First-principles data

With r2SCAN, we obtain for RhS₃Tm [R-3] (remark: 4f levels left out) a theoretical band gap of 0.92 eV.
Calculations on TlSbO2 [P21/m] with HSE06 yield a theoretical band gap of 2.89 eV.
With r2SCAN, we obtain for GaNiSi [F-43m] a theoretical band gap of 0.00 eV.
With HSE06, we obtain for HfP₂S₆ [Fdd2] a theoretical band gap of 3.15 eV.
With HSE06, we obtain for Li2BaCaH6 [P4/mmm] a theoretical band gap of 2.67 eV.
With HSE06, we obtain for Ba₂Bi₂Mg₂O [I4/mmm] a theoretical band gap of 0.36 eV.
With HSE06, we obtain for O₁₂TeY₆ [R-3] a theoretical band gap of 4.75 eV.
Calculations on Co₃O₆Te [R3] with r²SCAN+U yield a theoretical band gap of 1.88 eV.
Calculations on ClLaTe [P4/nmm] with HSE06 yield a theoretical band gap of 1.24 eV.
With HSE06, we obtain for BeCN₂ [Cmc2₁] a theoretical band gap of 1.91 eV.
With vdW-DF3-opt2, we obtain for As₄BrKO₆ [P6/mmm] a theoretical band gap of 2.98 eV.
Calculations on BrLaS [P2₁/c] with HSE06 yield a theoretical band gap of 3.71 eV.